{"compound": "ordered Cd0.2Zn0.8S0.8Se0.2", "space_group": "I-4m2", "system": "(100) facet, 5.8 Å thick film", "method": "HSE06", "electron affinity [eV]": 3.43}
{"compound": "Al5NP3As", "space_group": "Imm2", "system": "(010) facet, 5.7 Å thick film", "method": "HSE12", "electron affinity [eV]": 4.94}
{"compound": "CoI3", "space_group": "C2/m", "system": "freestanding sheet, 1L nanosheet", "method": "LDA", "electron affinity [eV]": 4.83}
{"compound": "Sr2AuSb", "space_group": "Fm-3m", "system": "(110) facet, 13.7 Å thick film", "method": "HLE17", "electron affinity [eV]": 3.09}
{"compound": "MgSeO4", "space_group": "I-4", "system": "(100) surface, 10.8 Å film", "method": "N12-SX", "electron affinity [eV]": 4.31}
{"compound": "germanium diarsenide", "system": "freestanding sheet", "method": "LDA", "electron affinity [eV]": 4.01}
{"compound": "P2WO8", "space_group": "P-3m1", "system": "freestanding sheet, 2 ML", "method": "optB86b-vdW", "electron affinity [eV]": 8.14}
{"compound": "BeHgS2", "space_group": "Pna21", "system": "(100) facet, 9.6 Å thick film", "method": "r2SCAN", "electron affinity [eV]": 4.15}
{"compound": "Hg3SSe2", "space_group": "Cmc21", "system": "(100) facet, 12.8 Å thick film", "method": "HSE06", "electron affinity [eV]": 4.78}
{"compound": "CaV3O8", "space_group": "C2/m", "system": "(110) facet, 9.3 Å thick film", "method": "PBEsol", "electron affinity [eV]": 4.70}
{"compound": "Bi2SO6", "space_group": "C2/c", "system": "(001) facet, 7.8 Å thick film", "method": "HSE06", "electron affinity [eV]": 2.29}
{"compound": "palladium(II) sulfide", "space_group": "P42/mmc", "system": "(101) facet, 9.1 Å thick film", "method": "TASK", "electron affinity [eV]": 4.94}
{"compound": "V2CdCl6", "space_group": "C2/m", "system": "sheet, 2 layers", "method": "r²SCAN+rVV10", "remark": "not the ground state", "electron affinity [eV]": 3.23}
{"compound": "ScSeS", "space_group": "P21", "system": "(100) surface, 14.7 Å film", "method": "r2SCAN", "remark": "doubtful: the cells may differ in a second way, such as a distortion that only some of them made, so their differences needn't come from the stated change", "electron affinity [eV]": 3.82}
{"compound": "CaSb2O4", "space_group": "C2/m", "system": "freestanding sheet, 1L nanosheet", "method": "LDA", "electron affinity [eV]": 2.37}
{"compound": "Ca2CdO3", "space_group": "P-3m1", "system": "(10-10) surface, 8.8 Å film", "method": "HSE06", "electron affinity [eV]": 2.27}